Computed values

rev-vdW-DF2 run on the reaction Al(CH2CHCH2)Cl2* → AlCl2* + CH2CHCH2* on Al-terminated Ni2Al3(10-11) (remark: this method puts whole depositions too far uphill) finished: energy change of the surface reaction, each species adsorbed on its own = -0.25 eV